First-principles data

Within r2SCAN+rVV10, CsPb(BF4)Br2 in P-4m2 is found to have an effective mass of electrons of 0.80 m_0.